At the optB86b-vdW level, a 3-layer stack of InSe in AbbA BccB CbbC stacking (stacking listed bottom to top, anions in uppercase) (remark: not checked against measurements) shows an in-plane lattice parameter a constrained to the monolayer value of 4.022 Å, an interlayer binding energy per van der Waals gap of 18.68 meV/Å², an electrostatic potential of the top vacuum region relative to the bottom one of -8.8 mV and an out-of-plane polarization P_2D (positive upward) of -0.078 pC/m.
According to r2SCAN+rVV10, a bilayer of α-In2Se3-type In2S3 (fourfold side down) sliding from AbBcA BcCaB to AbBcA CaAbC stacking (stacking listed bottom to top, anions in uppercase) (remark: a layer's own planes slip at some shifts, so it may keep its form only by symmetry) has an in-plane lattice parameter a constrained to the monolayer value of 3.868 Å.
At the rev-vdW-DF2 level, an antiparallel bilayer of SnS2 on GaSe sliding from AbbA BaC to AbbA CbA stacking (bottom-up stacking notation, uppercase anions, strained into a commensurate 1×1 cell) (remark: not checked against measurements) shows a unit cell length a of 3.729 Å, a change in the electrostatic potential step (top vacuum minus bottom vacuum) of -0.8 mV and an out-of-plane 2D switchable polarisation (magnitude of ΔPz/2) of 0.004 pC/m.
At the optB86b-vdW level, a 5-layer stack of MoS2 in AbA BcB CaC BcB AbA stacking (stacking listed bottom to top, anions in uppercase) (remark: not checked against measurements) shows an in-plane lattice parameter a constrained to the monolayer value of 3.161 Å, an interlayer binding energy per van der Waals gap of 25.23 meV/Å², an electrostatic potential of the top vacuum region relative to the bottom one of 0.0 mV and an out-of-plane polarization P_2D (positive upward) of 0.000 pC/m.
According to r2SCAN+rVV10, a 5-layer stack of BN in Ab Bc Ab Ba Ac stacking (sites lettered from the bottom, anions in capitals) has an in-plane lattice parameter a constrained to the monolayer value of 2.498 Å.
According to r2SCAN+rVV10, a 5-layer stack of WS2 in AbA CaC AbA BcB CaC stacking (stacking listed bottom to top, anions in uppercase) has an in-plane lattice parameter a constrained to the monolayer value of 3.173 Å, an electrostatic potential of the top vacuum region relative to the bottom one of -110.4 mV and an out-of-plane polarization P_2D (positive upward) of -0.978 pC/m.
According to r2SCAN, an α-In2Se3-type monolayer of In2Se3 (relaxed from a polar start, fourfold metal below and sixfold above) (remark: not checked against measurements) has a unit cell length a of 4.053 Å, a separation of the two outermost atomic planes of 6.74 Å, a height of the middle anion above the metals' mean of 0.413 Å, an out-of-plane polarization P_2D (positive upward) of -11.89 pC/m and a ΔV (vacuum above minus vacuum below) of -1.343 V.
At the r2SCAN+rVV10 level, a parallel bilayer of WSe2 sliding from AbA BcB to AbA CaC stacking (at +1% biaxial strain, sites lettered from the bottom, anions in capitals) (remark: not checked against measurements) shows an in-plane lattice parameter a constrained to the monolayer value with the stated strain applied of 3.336 Å, a change in the electrostatic potential step (top vacuum minus bottom vacuum) of 101.0 mV, an out-of-plane 2D switchable polarisation (magnitude of ΔPz/2) of 0.447 pC/m, a layer-layer binding energy of 21.01 meV/Å², an activation energy for interlayer sliding of 15.12 meV per unit cell and an activation energy per unit area for layer sliding of 1.568 meV/Å².
At the r2SCAN+rVV10 level, a 3-layer stack of MoSi2N4 in AbBcBbA BcCaCcB CaAbAaC stacking (stacking listed bottom to top, anions in uppercase) shows an in-plane lattice parameter a constrained to the monolayer value of 2.891 Å.
At the rev-vdW-DF2 level, a 4-layer stack of MoSe2 in AbA BcB CaC AbA stacking (sites lettered from the bottom, anions in capitals) (remark: not checked against measurements) shows an in-plane lattice parameter a constrained to the monolayer value of 3.294 Å, an interlayer binding energy per van der Waals gap of 22.61 meV/Å², an electrostatic potential of the top vacuum region relative to the bottom one of -164.8 mV and an out-of-plane polarization P_2D (positive upward) of -1.459 pC/m.
At the optB86b-vdW level, an antiparallel SnS2/ZrS2 heterobilayer (SnS2 on top) sliding from AbC AcB to AbC BaC stacking (bottom-up stacking notation, uppercase anions, strained into a commensurate 1×1 cell) (remark: not checked against measurements) shows a unit cell length a of 3.662 Å, a change in the electrostatic potential step (top vacuum minus bottom vacuum) of -79.8 mV and an out-of-plane 2D switchable polarisation (magnitude of ΔPz/2) of 0.353 pC/m.
At the r2SCAN+rVV10 level, antiparallel BL HfS2 in the AbC AcB → AbC BaC sliding transition (4 GPa pressure applied perpendicular to the layers, first letter is the lowest site, anion sites in capitals) (remark: not checked against measurements) shows an in-plane lattice parameter a constrained to the monolayer value of 3.627 Å, a change in the electrostatic potential step (top vacuum minus bottom vacuum) of -56.8 mV, an out-of-plane 2D switchable polarisation (magnitude of ΔPz/2) of 0.251 pC/m, an activation energy for interlayer sliding of 33.40 meV per unit cell, an activation energy per unit area for layer sliding of 2.932 meV/Å² and an interlayer shear strength of 700 MPa.
According to rev-vdW-DF2, antiparallel BL HfSe2 in the AbC AcB → AbC BaC sliding transition (with -4% biaxial strain applied, stacking notation starts at the bottom, capitals mark anions) (remark: not checked against measurements) has an in-plane lattice parameter a constrained to the monolayer value with the stated strain applied of 3.585 Å, a monolayer 2D elastic constant C11 of 82.9 N/m and a monolayer 2D elastic constant C12 of 21.7 N/m.
According to optB86b-vdW, a bilayer of α-In2Se3-type Ga2Se3 (fourfold side down) sliding from AbBcA BcCaB to AbBcA CaAbC stacking (sites lettered from the bottom, anions in capitals) (remark: not checked against measurements) has an in-plane lattice parameter a constrained to the monolayer value of 3.800 Å.
According to optB86b-vdW, a 3-layer stack of GaSe in AbbA CaaC AbbA stacking (stacking listed bottom to top, anions in uppercase) (remark: not checked against measurements) has an in-plane lattice parameter a constrained to the monolayer value of 3.773 Å, an interlayer binding energy per van der Waals gap of 18.70 meV/Å², an electrostatic potential of the top vacuum region relative to the bottom one of 0.0 mV and an out-of-plane polarization P_2D (positive upward) of 0.000 pC/m.
According to rev-vdW-DF2, a bilayer of α-In2Se3-type Ga2S3 (fourfold side up) on α-In2Se3-type Ga2S3 (fourfold side down) sliding from AbBcA BaCcB to AbBcA CbAaC stacking (sites lettered from the bottom, anions in capitals) (remark: not checked against measurements) has an in-plane lattice parameter a constrained to the monolayer value of 3.616 Å, a change in the electrostatic potential step (top vacuum minus bottom vacuum) of -70.1 mV, an out-of-plane 2D switchable polarisation (magnitude of ΔPz/2) of 0.310 pC/m, a monolayer 2D elastic constant C11 of 101.8 N/m and a monolayer 2D elastic constant C12 of 41.5 N/m.
According to rev-vdW-DF2, a bilayer of H-WSTe (S-W-Te from the bottom) on MoSe2 sliding from AbA BaB to AbA CbC stacking (bottom-up stacking notation, uppercase anions, strained into a commensurate 1×1 cell) (remark: not checked against measurements) has a unit cell length a of 3.320 Å, a change in the electrostatic potential step (top vacuum minus bottom vacuum) of -35.1 mV and an out-of-plane 2D switchable polarisation (magnitude of ΔPz/2) of 0.155 pC/m.
According to LDA, an AbA-CaC-AbA heterostack of bilayer MoS2 beneath monolayer WS2 (bottom-up stacking notation, uppercase anions, strained into a commensurate 1×1 cell) (remark: not checked against measurements) has a unit cell length a of 3.124 Å, an electrostatic potential of the top vacuum region relative to the bottom one of 45.1 mV and an out-of-plane polarization P_2D (positive upward) of 0.399 pC/m.
At the optB86b-vdW level, an antiparallel bilayer of ZrS2 on GaSe sliding from AbbA BaC to AbbA CbA stacking (bottom-up stacking notation, uppercase anions, strained into a commensurate 1×1 cell) (remark: not checked against measurements) shows a unit cell length a of 3.713 Å, a change in the electrostatic potential step (top vacuum minus bottom vacuum) of -10.3 mV and an out-of-plane 2D switchable polarisation (magnitude of ΔPz/2) of 0.046 pC/m.
At the optB86b-vdW level, an antiparallel SnSe2/ZrSe2 heterobilayer (SnSe2 on top) sliding from AbC AcB to AbC BaC stacking (bottom-up stacking notation, uppercase anions, strained into a commensurate 1×1 cell) (remark: not checked against measurements) shows a unit cell length a of 3.796 Å, a change in the electrostatic potential step (top vacuum minus bottom vacuum) of -133.8 mV and an out-of-plane 2D switchable polarisation (magnitude of ΔPz/2) of 0.592 pC/m.
According to r2SCAN+rVV10, a parallel bilayer of boron phosphide on WS2 sliding from AbA Bc to AbA Ca stacking (bottom-up stacking notation, uppercase anions, strained into a commensurate 1×1 cell) (remark: not checked against measurements) has a unit cell length a of 3.186 Å, an equibiaxial strain in the WS2 layer of 0.40 %, a biaxial strain of the boron phosphide layer of -0.40 % and an interlayer binding energy (in AbA Bc stacking) of 20.07 meV/Å².
At the optB86b-vdW level, a stack of MoSe2, WSe2 and WSe2 (bottom to top) in AbA CaC BcB stacking (sites lettered from the bottom, anions in capitals, strained to a common lattice) (remark: not checked against measurements) shows a unit cell length a of 3.295 Å, an interlayer binding energy per van der Waals gap of 24.80 meV/Å², an electrostatic potential of the top vacuum region relative to the bottom one of 142.2 mV and an out-of-plane polarization P_2D (positive upward) of 1.259 pC/m.